Hf2TiRu3Al6 (space group Imm2) / r2SCAN / highest phonon frequency at q = 0 for the cell used in the calculation: 385.9 cm^-1 / mixing enthalpy with respect to F-43m TiRuAl2 and F-43m HfRuAl2: -1.061 meV per atom
NbRu3Si2 (space group P4/mmm) / SevenNet-l3i5 (machine-learned potential) / highest phonon frequency at q = 0 for the cell used in the calculation: 358.9 cm^-1
BaAlGaB2O7 (space group R3) / SevenNet-0+D3(BJ) (machine-learned potential) / highest phonon frequency at q = 0 for the cell used in the calculation: 1261 cm^-1
Ag2SiTe3 (space group Cm) / r2SCAN / highest phonon frequency at q = 0 for the cell used in the calculation: 367.3 cm^-1
Ge2Sn2S3Se (space group Pm) / PET-OMat-S (machine-learned potential) (remark: doubtful: it relaxed to a cell whose proportions differ from the given one's by over 8%) / highest phonon frequency at q = 0 for the cell used in the calculation: 273.6 cm^-1
ZrGe5Ta2C2 (space group I4/mmm) / PET-MAD-S 1.6 (machine-learned potential) / highest phonon frequency at q = 0 for the cell used in the calculation: 993.0 cm^-1
K3In2I5 (space group C2/m) / PBEsol / highest phonon frequency at q = 0 for the cell used in the calculation: 117.6 cm^-1
InSeI (space group C2/m) / LDA / highest phonon frequency at q = 0 for the cell used in the calculation: 219.7 cm^-1
KMgZnBO3Br2 (space group R3) / r2SCAN / highest phonon frequency at q = 0 for the cell used in the calculation: 1267 cm^-1 / mixing enthalpy with respect to R32 KZn2BO3Br2 and R32 KMg2BO3Br2: -1.542 meV per atom
La6Cu2SiGeSe14 (space group P3) / HSE06 / highest phonon frequency at q = 0 for the cell used in the calculation: 445.0 cm^-1 / mixing enthalpy with respect to P63 La3CuSiSe7 and P63 La3CuGeSe7: 0.147 meV per atom
CuGaC4P3N (space group R3m) / r2SCAN+D3(BJ)-ATM / highest phonon frequency at q = 0 for the cell used in the calculation: 2281 cm^-1
Li3H3ICl2Br3 (space group Cm) / r2SCAN / highest phonon frequency at q = 0 for the cell used in the calculation: 2614 cm^-1 / mixing enthalpy with respect to Cm LiHClBr and Cm LiHIBr: 4.189 meV per atom
Pb2SnSTe2 (space group Cm) / PBEsol / highest phonon frequency at q = 0 for the cell used in the calculation: 175.8 cm^-1
Fr2BiP2 (space group Fmmm) / PET-MAD-S 1.6 (machine-learned potential) / highest phonon frequency at q = 0 for the cell used in the calculation: 495.5 cm^-1
FePt2Mn (space group C2/m) / MACE-MPA-0 (machine-learned potential) / highest phonon frequency at q = 0 for the cell used in the calculation: 236.6 cm^-1
KNaZn2P2 (space group P4mm) / r2SCAN+D3(BJ) / highest phonon frequency at q = 0 for the cell used in the calculation: 298.7 cm^-1
CsKMnF2Cl4 (space group I-4m2) / MACE-MPA-0 (machine-learned potential) / highest phonon frequency at q = 0 for the cell used in the calculation: 601.8 cm^-1
Pd3TeSe (space group R3) / PET-OMat-S (machine-learned potential) / highest phonon frequency at q = 0 for the cell used in the calculation: 194.1 cm^-1 / mixing enthalpy with respect to R32 Pd3Te2 and R32 Pd3Se2: -2.383 meV per atom
SrAlGaTe4 (space group I222) / r2SCAN / highest phonon frequency at q = 0 for the cell used in the calculation: 324.2 cm^-1 / mixing enthalpy with respect to I422 SrAl2Te4 and I422 SrGa2Te4: 1.478 meV per atom
TaIrCoAl (space group R3m), biaxial ε∥ = -3%, (110) plane / PBEsol / highest phonon frequency at q = 0 for the cell used in the calculation: 350.0 cm^-1 / maximum atom-resolved spin moment: 1.200 μB / strain-induced change in total energy: 32.94 meV per atom / mean biaxial stress (tension positive): -13.07 GPa
InPbSb (space group P3m1) / MACE-MPA-0 (machine-learned potential) / highest phonon frequency at q = 0 for the cell used in the calculation: 106.0 cm^-1
Li2PbGeSe2S2 (space group Fmm2) / r2SCAN / highest phonon frequency at q = 0 for the cell used in the calculation: 385.5 cm^-1 / mixing enthalpy with respect to I-42m Li2PbGeSe4 and I-42m Li2PbGeS4: 5.351 meV per atom
LuAgO (space group P4/nmm) / r2SCAN / highest phonon frequency at q = 0 for the cell used in the calculation: 636.0 cm^-1
Ba2Ca2Au4As3P (space group Cm) / r2SCAN / highest phonon frequency at q = 0 for the cell used in the calculation: 262.4 cm^-1 / mixing enthalpy with respect to P-3m1 BaCaAu2As2 and P-3m1 BaCaAu2P2: 1.713 meV per atom